{"compound": "InNi₂Sc₂", "space_group": "P4/mbm, tetragonal", "method": "DFT (r2SCAN)", "bulk modulus [GPa]": 107}
{"compound": "Ti₂ZrO₆", "space_group": "P1, triclinic", "method": "r²SCAN+U", "bulk modulus [GPa]": 180}